Task: estimate the r2SCAN meta-GGA result for KLaZr2O6 (C2/m, no. 12).
Answer: mean distance from the Zr site to its 5 nearest neighbours 2.057 Å